Calculated properties

Dy5Ir4Si10 [P4/mbm] was studied in r2SCAN, where its ħω_p equals 2.92 eV, its r.m.s. Fermi speed equals 4.09 ×10⁵ m/s, its product of electrical resistivity ρ and carrier mean free path λ equals 25.2 ×10⁻¹⁶ Ω m², its smallest principal plasma frequency equals 2.07 eV, its ħω_p (max) equals 4.12 eV and its figure of merit ρλ along the optimal transport axis equals 13.4 ×10⁻¹⁶ Ω m².